compound & space group & case & method & remark & result \\
\hline
RhAl & Pm-3m & $\mathrm{Ar_{i}}$ diffusion, in a 1 bar argon atmosphere, treated as a dilute solid solution with no compound phases & r2SCAN+rVV10 + harmonic transition-state theory on rescaled r2SCAN geometries and vibrations & not checked against measurements; the small cell strains the interstitial, raising its energy; the small cell strains the saddle, raising its energy; a lower path may have been missed & common logarithm of the permeability coefficient in atoms per metre per second at 100 °C -168.5; common logarithm of the permeability coefficient in atoms per metre per second at 400 °C -86.5; common logarithm of the permeability coefficient in atoms per metre per second at 800 °C -48.5 \\
RuO$_{2}$ & P4$_{2}$/mnm & $\mathrm{F_{i}}$ diffusion, along the [001] axis of most rapid transport, exposed to HF and H$_{2}$ at 1 bar each, treated as a dilute solid solution with no compound precipitation & r2SCAN+rVV10 + harmonic transition-state theory on rescaled r2SCAN geometries and vibrations & not checked against measurements; run without spin, though r2SCAN would give the crystal moments; one saddle of the network is mostly a move of host atoms, with an assumed prefactor; an unconverged hop may be higher; a lower path may have been missed & common logarithm of the permeability coefficient in atoms per metre per second at 100 °C -43.0; common logarithm of the permeability coefficient in atoms per metre per second at 400 °C -16.0; common logarithm of the permeability coefficient in atoms per metre per second at 800 °C -3.5 \\
NbSi$_{2}$ & P6$_{2}$22 & $\mathrm{C_{i}}$ diffusion, fastest diffusion direction, in the (001) plane, p(CH$_{4}$) = p(H$_{2}$) = 1 bar, assuming a dilute solution and no compound formation & PBEsol + harmonic transition-state theory on rescaled r2SCAN geometries and vibrations & not checked against measurements & common logarithm of the permeability coefficient in atoms per metre per second at 100 °C -34.9; common logarithm of the permeability coefficient in atoms per metre per second at 400 °C -7.1; common logarithm of the permeability coefficient in atoms per metre per second at 800 °C 6.1 \\
HfC & Fm-3m & F migration by the interstitial mechanism, at rest F takes a site of C and pushes that atom out, under 1 bar of F2, as if the solution stayed dilute and no compound formed & r2SCAN+rVV10 + harmonic transition-state theory on rescaled r2SCAN geometries and vibrations & not checked against measurements; reaching this path from the most stable site may cost more & common logarithm of the permeability coefficient in atoms per metre per second at 100 °C -20.8; common logarithm of the permeability coefficient in atoms per metre per second at 400 °C -3.4; common logarithm of the permeability coefficient in atoms per metre per second at 800 °C 4.7 \\
Mo3Si & Pm-3n & S migration by the interstitial mechanism, under 1 bar each of H2S and H2, as if the solution stayed dilute and no compound formed & r2SCAN + harmonic transition-state theory & not checked against measurements & common logarithm of the permeability coefficient in atoms per metre per second at 100 °C -65.1; common logarithm of the permeability coefficient in atoms per metre per second at 400 °C -27.0; common logarithm of the permeability coefficient in atoms per metre per second at 800 °C -9.3 \\
RuSi & Pm-3m & $\mathrm{I_{i}}$ diffusion, resting configuration: I substitutes for Si and expels it, in I2 gas at 1 bar, ideal dilute solution without compound formation & PBEsol + harmonic transition-state theory on rescaled r2SCAN geometries and vibrations & not checked against measurements; the small cell strains the interstitial, raising its energy; the small cell strains the saddle, raising its energy; one saddle of the network is mostly a move of host atoms, with an assumed prefactor & common logarithm of the permeability coefficient in atoms per metre per second at 100 °C -164.1; common logarithm of the permeability coefficient in atoms per metre per second at 400 °C -83.2; common logarithm of the permeability coefficient in atoms per metre per second at 800 °C -45.7 \\
NbAl3 & I4/mmm & N migration by the interstitial mechanism, in the fastest direction, within the (001) plane, under 1 bar each of NH3 and H2, as if the solution stayed dilute and no compound formed & RPBE + harmonic transition-state theory on rescaled r2SCAN geometries and vibrations & not checked against measurements & common logarithm of the permeability coefficient in atoms per metre per second at 100 °C -13.8; common logarithm of the permeability coefficient in atoms per metre per second at 400 °C 3.1; common logarithm of the permeability coefficient in atoms per metre per second at 800 °C 11.2 \\
RuTi & Pm-3m & Cl migration by the interstitial mechanism, under 1 bar each of HCl and H2, as if the solution stayed dilute and no compound formed & PBEsol + harmonic transition-state theory on rescaled r2SCAN geometries and vibrations & not checked against measurements & common logarithm of the permeability coefficient in atoms per metre per second at 100 °C -76.5; common logarithm of the permeability coefficient in atoms per metre per second at 400 °C -34.7; common logarithm of the permeability coefficient in atoms per metre per second at 800 °C -15.3 \\
TaN & P-62m & $\mathrm{F_{i}}$ diffusion, F pushing N off its site, fastest, nearly isotropic direction, F$_{2}$ pressure 1 bar, treated as dilute with compound formation neglected & RPBE + harmonic transition-state theory on rescaled r2SCAN geometries and vibrations & not checked against measurements; a lower path may have been missed; beyond the dilute limit, so only a formal value & common logarithm of the permeability coefficient in atoms per metre per second at 100 °C -32.4 \\
OsAl & Pm-3m & $\mathrm{Ar_{i}}$ diffusion, in a 1 bar argon atmosphere, treated as a dilute solid solution with no compound phases & PBEsol + harmonic transition-state theory on rescaled r2SCAN geometries and vibrations & not checked against measurements; the small cell strains the interstitial, raising its energy; the small cell strains the saddle, raising its energy & common logarithm of the permeability coefficient in atoms per metre per second at 100 °C -151.8; common logarithm of the permeability coefficient in atoms per metre per second at 400 °C -77.3; common logarithm of the permeability coefficient in atoms per metre per second at 800 °C -42.7 \\
CoSi & P213 & I migration by the interstitial mechanism, at rest I takes a site of Si and pushes that atom out, under 1 bar each of HI and H2, as if the solution stayed dilute and no compound formed & r2SCAN+rVV10 + harmonic transition-state theory on rescaled r2SCAN geometries and vibrations & not checked against measurements; the small cell strains the interstitial, raising its energy; the small cell strains the saddle, raising its energy; one saddle of the network is mostly a move of host atoms, with an assumed prefactor & common logarithm of the permeability coefficient in atoms per metre per second at 100 °C -186.7; common logarithm of the permeability coefficient in atoms per metre per second at 400 °C -96.5; common logarithm of the permeability coefficient in atoms per metre per second at 800 °C -54.7 \\
TaSi$_{2}$ & P6$_{2}$22 & $\mathrm{O_{i}}$ diffusion, direction of highest diffusivity, in the (001) plane, exposed to O$_{2}$ at 1 bar, treated as a dilute solid solution with no compound precipitation & r2SCAN+rVV10 + harmonic transition-state theory on rescaled r2SCAN geometries and vibrations & not checked against measurements; reaching this path from the most stable site may cost more & common logarithm of the permeability coefficient in atoms per metre per second at 100 °C 12.9; common logarithm of the permeability coefficient in atoms per metre per second at 400 °C 14.9; common logarithm of the permeability coefficient in atoms per metre per second at 800 °C 15.9 \\
Ta2AlC & P63/mmc & F migration by the interstitial mechanism, in the fastest direction, within the (001) plane, under 1 bar each of HF and H2, as if the solution stayed dilute and no compound formed & r2SCAN+rVV10 + harmonic transition-state theory on rescaled r2SCAN geometries and vibrations & not checked against measurements; one saddle of the network is mostly a move of host atoms, with an assumed prefactor & common logarithm of the permeability coefficient in atoms per metre per second at 100 °C -7.4; common logarithm of the permeability coefficient in atoms per metre per second at 400 °C 3.8; common logarithm of the permeability coefficient in atoms per metre per second at 800 °C 9.1 \\
MoN & Pnma & Cl migration by the interstitial mechanism, at rest Cl takes a site of N and pushes that atom out, in the fastest direction, along [010], under 1 bar each of HCl and H2, as if the solution stayed dilute and no compound formed & PBEsol + harmonic transition-state theory on rescaled r2SCAN geometries and vibrations & not checked against measurements; the defect's cell may have distorted, which slightly raises its energy; the small cell strains the interstitial, raising its energy; the small cell strains the saddle, raising its energy; an unconverged hop may be higher; a lower path may have been missed & common logarithm of the permeability coefficient in atoms per metre per second at 100 °C -145.3; common logarithm of the permeability coefficient in atoms per metre per second at 400 °C -73.1; common logarithm of the permeability coefficient in atoms per metre per second at 800 °C -39.5 \\
TiB$_{2}$ & P6/mmm & $\mathrm{N_{i}}$ diffusion, along the [001] axis of most rapid transport, exposed to NH$_{3}$ and H$_{2}$ at 1 bar each, treated as a dilute solid solution with no compound precipitation & r2SCAN+rVV10 + harmonic transition-state theory on rescaled r2SCAN geometries and vibrations & not checked against measurements; one hop wasn't confirmed by a DFT saddle, so a barrier may be higher; reaching this path from the most stable site may cost more & common logarithm of the permeability coefficient in atoms per metre per second at 100 °C -52.8; common logarithm of the permeability coefficient in atoms per metre per second at 400 °C -18.8; common logarithm of the permeability coefficient in atoms per metre per second at 800 °C -2.9 \\
TiSi$_{2}$ & Cmcm & $\mathrm{Ar_{i}}$ diffusion, kick-out of Si by Ar, fastest direction [001], p(Ar) = 1 bar, dilute limit, no compound formation & RPBE + harmonic transition-state theory on rescaled r2SCAN geometries and vibrations & not checked against measurements; the lowest interstitial has a host atom off its site, which may take a high barrier to reach; the small cell strains the interstitial, raising its energy; the small cell strains the saddle, raising its energy; the barrier within one plane is at rougher settings; one saddle of the network is mostly a move of host atoms, with an assumed prefactor; one hop wasn't confirmed by a DFT saddle, so a barrier may be higher; a lower path may have been missed; reaching this path from the most stable site may cost more & common logarithm of the permeability coefficient in atoms per metre per second at 100 °C -140.8; common logarithm of the permeability coefficient in atoms per metre per second at 400 °C -71.4; common logarithm of the permeability coefficient in atoms per metre per second at 800 °C -39.2 \\
VSi$_{2}$ & P6$_{2}$22 & $\mathrm{F_{i}}$ diffusion, along the [001] axis of most rapid transport, exposed to HF and H$_{2}$ at 1 bar each, treated as a dilute solid solution with no compound precipitation & r2SCAN+rVV10 + harmonic transition-state theory on rescaled r2SCAN geometries and vibrations & not checked against measurements; reaching this path from the most stable site may cost more & common logarithm of the permeability coefficient in atoms per metre per second at 100 °C -45.1; common logarithm of the permeability coefficient in atoms per metre per second at 400 °C -17.1; common logarithm of the permeability coefficient in atoms per metre per second at 800 °C -4.0 \\
HfB$_{2}$ & P6/mmm & $\mathrm{H_{i}}$ diffusion, in the (001) plane, along the overall fastest direction, excluding tunneling, 1 bar H$_{2}$ atmosphere, hypothetical dilute solution without compound formation & RPBE + harmonic transition-state theory on rescaled r2SCAN geometries and vibrations & not checked against measurements & common logarithm of the permeability coefficient in atoms per metre per second at 100 °C -13.8; common logarithm of the permeability coefficient in atoms per metre per second at 400 °C 0.6; common logarithm of the permeability coefficient in atoms per metre per second at 800 °C 7.3 \\
Ta & P42/mnm & S migration by the interstitial mechanism, in the fastest direction, along [001], under 1 bar of S2, as if the solution stayed dilute and no compound formed & PBEsol + harmonic transition-state theory on rescaled r2SCAN geometries and vibrations & not checked against measurements; beyond the dilute limit, so only a formal value & common logarithm of the permeability coefficient in atoms per metre per second at 100 °C 22.0; common logarithm of the permeability coefficient in atoms per metre per second at 400 °C 19.6; common logarithm of the permeability coefficient in atoms per metre per second at 800 °C 18.7 \\
IrSi & Pnma & $\mathrm{P_{i}}$ diffusion, kick-out configuration with P in place of Si at the energy minimum, transport along the fastest axis [010], PH$_{3}$/H$_{2}$ atmosphere with 1 bar of each gas, hypothetical dilute solution with no compound forming & RPBE + harmonic transition-state theory on rescaled r2SCAN geometries and vibrations & not checked against measurements; the lowest interstitial has a host atom off its site, which may take a high barrier to reach; in the undisturbed crystal it would dissolve less, bind to vacancies more strongly and perhaps move faster; one saddle of the network is mostly a move of host atoms, with an assumed prefactor; one hop wasn't confirmed by a DFT saddle, so a barrier may be higher & common logarithm of the permeability coefficient in atoms per metre per second at 100 °C -19.7; common logarithm of the permeability coefficient in atoms per metre per second at 400 °C -0.8; common logarithm of the permeability coefficient in atoms per metre per second at 800 °C 8.0 \\
MoSi$_{2}$ & I4/mmm & $\mathrm{S_{i}}$ diffusion, fastest diffusion direction, in the (001) plane, p(H$_{2}$S) = p(H$_{2}$) = 1 bar, assuming a dilute solution and no compound formation & r2SCAN+rVV10 + harmonic transition-state theory on rescaled r2SCAN geometries and vibrations & not checked against measurements & common logarithm of the permeability coefficient in atoms per metre per second at 100 °C -83.5; common logarithm of the permeability coefficient in atoms per metre per second at 400 °C -37.6; common logarithm of the permeability coefficient in atoms per metre per second at 800 °C -16.2 \\
Al & Fm-3m & $\mathrm{P_{i}}$ diffusion, p(PH$_{3}$) = p(H$_{2}$) = 1 bar, assuming a dilute solution and no compound formation & RPBE + harmonic transition-state theory on rescaled r2SCAN geometries and vibrations & not checked against measurements; the barrier differs much at the rougher settings that chose the path & common logarithm of the permeability coefficient in atoms per metre per second at 100 °C -10.1; common logarithm of the permeability coefficient in atoms per metre per second at 400 °C 4.5; common logarithm of the permeability coefficient in atoms per metre per second at 800 °C 11.5 \\
RhSi & Pnma & $\mathrm{C_{i}}$ diffusion, along the [100] axis of most rapid transport, exposed to CH$_{4}$ and H$_{2}$ at 1 bar each, treated as a dilute solid solution with no compound precipitation & r2SCAN+rVV10 + harmonic transition-state theory on rescaled r2SCAN geometries and vibrations & not checked against measurements & common logarithm of the permeability coefficient in atoms per metre per second at 100 °C -43.9; common logarithm of the permeability coefficient in atoms per metre per second at 400 °C -11.9; common logarithm of the permeability coefficient in atoms per metre per second at 800 °C 3.1 \\
MoC & P-6m2 & $\mathrm{F_{i}}$ diffusion, via kick-out of C by F, along the fastest direction [001], p(F$_{2}$) = 1 bar, assuming a dilute solution and no compound formation & r2SCAN + harmonic transition-state theory & not checked against measurements & common logarithm of the permeability coefficient in atoms per metre per second at 100 °C -45.5; common logarithm of the permeability coefficient in atoms per metre per second at 400 °C -17.0; common logarithm of the permeability coefficient in atoms per metre per second at 800 °C -3.8 \\